Computed values

Compound  Case  Functional  Remark  BE(O 1s) relative to E_vac of the surface prior to adsorption (single-line experimental calibration) [eV]
uncovered (100) face of Si₀.₅Ge₀.₅, reconstructed into asymmetric dimers with primitive (2×2) periodicity  O atom (bonded to C, and to Si of the surface) of intact adsorbed acetic acid, coverage = 0.82/nm2  PBEsol ΔSCF on r2SCAN+rVV10 geometries  one random arrangement of the alloy; less sure, as electrons probably drifted into a level that the hole pulls down  538.63